1. short-circuited metal-insulator-metal stack (metal: Al(111), insulator: wurtzite Al0.67Sc0.33N(0001)), 8 cation planes thick, ordered alloy with zigzag chains of the rarer cation, fcc Al strained to fit the film, abrupt single-domain model, with 1 N removed and 1 O added for each outermost cation at its top interface, polarized away from the top interface: PBEsol with a finer k-mesh on r2SCAN+rVV10 geometries (remark: not checked against measurements; an electrode reconstructed in the reference capacitor; includes any change in the interface's reconstruction) energy change from the stoichiometric interface (relative to N2 and O2 at 0 K, uncorrected) -2.27 eV per N replaced